Calculated properties

Crystal  Space group  Case  Functional  Remark  Result
(010) InMgSr3 surface  Cmcm  11.0 Å thick film  r2SCAN  -  WF 2.53 eV
L21 AlMn2Ti  -  -  PET-OMat-S (machine-learned potential)  -  atomic volume 13.1 Å3/atom
(110) ZnAu2Ni surface  P4mm  6.0 Å thick film  HSE06  -  electronic DOS in a window of about ±0.2 eV centered on the Fermi energy 0.320 states/eV per atom
ScHfCuGa  F-43m  -  r2SCAN  doubtful  magnetic moment 0.22 μ_B/atom
Mo2ZrO8  P-3m1  molybdenum-site zinc (Zn_{Mo}), Zn doping level: 25%  r2SCAN+rVV10  -  net spin magnetic moment per cell 4 μ_B; largest single-site spin moment (m_max) 1.478 μ_B
Zn6Ir2Mg  R-3m  -  PBEsol  -  electronic DOS in a window of about ±0.2 eV centered on the Fermi energy 0.280 states/eV per atom; G_VRH 67.39 GPa; isotropic Young's modulus in the Voigt–Reuss–Hill (VRH) scheme 176.0 GPa; elastic tensor component C11 254.0 GPa; elastic tensor component C12 127.2 GPa; elastic tensor component C13 74.50 GPa
Pd2PtY3Mg3  P31m  -  MS1  -  electronic DOS in a window of about ±0.4 eV centered on the Fermi energy 0.693 states/eV per atom
(101) Cu2BaP2 surface  I4/mmm  11.3 Å thick film  HSE06  doubtful: it includes the strain energy of another functional's geometry  surface energy γ 0.70 J m-2